With HSE06 ΔSCF on r2SCAN+rVV10 geometries, we obtain for a surface N atom (bonded to 2 Al, and to W of the adsorbate; 0.2 Å above the adsorbate-free surface's top heavy atom; one of 2 alike) beside reacted WF6 (split into F4W (on Al and N) and 2 × F (on Al)) on bare AlN(10-10) (coverage 1.08 per nm²) (remark: its lab check passed, but had no case like this; other products may be lower) a core-level N 1s binding energy (from the vacuum level of the adsorbate-free surface, calibrated to one measured line) of 401.96 eV and a core-level N 1s binding-energy shift (relative to the substrate's own line) of 0.84 eV.
Calculations on an N atom (in C8H24N4Zr; bonded to 2 C and Zr, and to Si of the surface) of reacted Zr(NMe2)4 (split into C6H18ClN3Zr (with Cl from the slab, with no bond to the surface) and C2H6N (on Si)) on Si(100)-(2×1), with one Cl on each dimer atom (coverage 0.85 per nm²) with HSE06 ΔSCF on r2SCAN+rVV10 geometries (remark: its lab check passed, but had no case like this; other products may be lower) yield a core-level N 1s binding energy (from the vacuum level of the adsorbate-free surface, calibrated to one measured line) of 404.12 eV.